1. Zn<sub>2</sub>SnO<sub>4</sub> (P4<sub>1</sub>22), rhenium dopant on a zinc site, on the 4a site with 6 O neighbours at a mean 2.13 Å: DFT-r2SCAN rhenium Bader net charge at a total defect charge of +4 2.80 e, rhenium Bader net charge at a total defect charge of +3 2.54 e, rhenium Bader net charge at a total defect charge of +2 2.23 e